Computed values

Q: What does DFT-PBEsol give for rutile VO2 (P42/mnm)?
A: The density of states within about 0.2 eV of the Fermi level is 0.502 states/eV per atom, the spin polarisation near the Fermi level is 81.84 % and the largest spin moment on one atom is 0.860 μB.

Q: What does DFT-HSE06 give for the (100) surface plane of CsLiCdTe2 (I-4m2, No. 119) (6.9-Å-thick slab)?
A: The electron affinity is 2.74 eV.

Task: estimate the DFT-HSE06 result for Nb on the Ti site in TiCu2Al (Fm-3m, No. 225) (1/8 substitution).
Answer: substitution energy 0.86 eV

Task: estimate the DFT (LDA) result for La2Pd4AuSb3 (C222).
Answer: density of states within about 0.4 eV of the Fermi level 0.469 states/eV per atom